Calculated properties

AlHf2N MAX phase, H_i^{0} defect, 32 atoms per supercell by rev-vdW-DF2 → electronic DOS in a window of about ±0.4 eV centered on the Fermi energy 0.324 states/eV per atom
tetragonal GaCuPt2 (space group I4/mmm), (100) surface plane, d_slab = 4.0 Å by r2SCAN (remark: doubtful) → electronic DOS in a window of about ±0.2 eV centered on the Fermi energy 0.475 states/eV per atom